formula; symmetry; system; functional; cell parameter a [angstrom]; unit-cell parameter c [angstrom]; average distance from the dopant site to its 3 nearest neighbors [angstrom]; change in average atomic volume [%]
HfSTe; P-3m1; iodine at the tellurium position, 1 in 8; r2SCAN+D3(BJ); 3.773; 12.77; 2.921; 0.188